According to SevenNet-0 (machine-learned potential), Hf3CrAl2C2 (space group #156) has a shear modulus (Hill average) of 57.99 GPa, a Young's modulus (Hill average) of 151.9 GPa, an elastic constant C11 of 189.6 GPa, an elastic constant C12 of 80.25 GPa, an elastic constant C13 of 111.1 GPa and an elastic constant C33 of 229.5 GPa.